Computed values

Q: What does SevenNet-l3i5 (machine-learned potential) give for the ordered Mg0.25Zn0.75O(11-20) surface (P3m1) (4.8 Å thin film)?
A: The surface formation energy is 1.02 J/m2.

Task: estimate the PW91 result for the Na3HF2(001) surface (C2/m) (12.7 Å thin film) (remark: doubtful: it includes the strain energy of another functional's geometry).
Answer: surface formation energy 0.36 J/m2